Computed values

decomposition of surface-bound (CH₃)₂NNH₂ to surface-bound CH₃N(CH₂)NH₂ and H on Rh(111) with 9.9 coadsorbed F atoms per nm², cell cross-section 1.01 nm^2; harmonic transition-state theory on RPBE//rev-vdW-DF2 (remark: may be too fast, as any rise to the separated fragments isn't counted); log10 of the forward rate constant in s⁻¹ (200 °C) 7.0; log10 of the forward rate constant in s⁻¹ (300 °C) 8.0; log10 of the forward rate constant in s⁻¹ (400 °C) 8.6
HfO₂ (amorphous, 6.7 surface OH per nm²), C atom (in C4H10O3P; bonded to 2 H and 2 C; one of 2 alike) of reacted BuPO3H2 (split into C4H10O3P (on Hf) and H (on O)), areal coverage of 0.42 per square nanometer; HSE06 ΔSCF on r²SCAN+rVV10 geometries (remark: not checked against measurements; one small patch, and a learned potential made the glass; other products may be lower); core-level C 1s binding-energy shift (relative to C bonded to 2 H and 2 C in gaseous BuPO3H2, a mean over 2 such atoms) -0.93 eV
alpha-quartz silica (P3₂21), gallium–lithium complex (Ga_Si–Liᵢ), charge -1, spin 1/2, about C1 symmetry, nucleus: O with 1 Si at 1.58 Å, 1 Li at 1.80 Å and 1 Ga at 2.11 Å, 2.11 Å from the atom with the most spin; HSE (remark: this charge is never the stable one); isotropic ¹⁷O hyperfine coupling a -149 MHz; axial ¹⁷O hyperfine coupling b (A∥ = a + 2b) -20.5 MHz; quadrupole coupling eQVzz/h of ¹⁷O -2.66 MHz; field-gradient asymmetry η 0.62; net spin on the atom (in its Voronoi cell) 0.140 electrons; net s spin on the atom (in its PAW sphere) 0.016 electrons
intermediate in the aqueous oxidation of the Si-Si bond of Si(OH)3-SiH2F (a cluster model of silicon) by peracetic acid, 3 further explicit waters, etchant at 1 mol/L, multistep oxidation; at this point: with the bond whole; ωB97M-V/SMD//B3LYP-D4; Si-Si Wiberg bond order (bond to the leaving group) 0.86; intrinsic atomic orbital charge on the central Si 1.50 e; intrinsic atomic orbital charge on the leaving Si 0.80 e